Computed values

We ran DFT-HSE06 on substitutional N on an O site with added H near the amorphous Al2O3/amorphous InGaZnO4 interface (0.2 Å from interface 1 on the amorphous InGaZnO4 side) (remark: one site in one model; the passivant doesn't stay bonded at the defect; this method missed its lab check) and found that its Fermi-contact term A_iso for N-14, atom of highest spin density, q = +3 is 34.6 MHz.

We ran DFT-HSE06 on (V_O + N) near the interface of amorphous SiO2 with overlying monoclinic HfO2(001) (d = 1.5 Å from interface 1 into m-HfO2) (remark: one site in one model; this method missed its lab check) and found that its Fermi-contact term A_iso for N-14, atom of highest spin density, q = 0 is 18.3 MHz.

We ran DFT-HSE06 on gallium vacancy in the vicinity of the interface between a pseudomorphic Al0.5Ga0.5N layer and GaN(0001) (3.6 Å into GaN from interface 1, Ga-face GaN (0001) / Al0.5Ga0.5N, 4-fold N coordination) (remark: one site in one model; the defect moves or rebonds away from this site; this method missed its lab check) and found that its Fermi-contact term A_iso for N-14, atom of highest spin density, q = +2 is 67.0 MHz.

When a near-interface V_Ga for SiO2 on polar-face GaN (GaN (000-1) N-face against SiO2, interface 2, 1.2 Å into GaN, site bonded to 4 N) is calculated with DFT-HSE06 (remark: one site in one model; this method missed its lab check), the Fermi-contact term A_iso for N-14, atom of highest spin density, q = 0 is 24.3 MHz.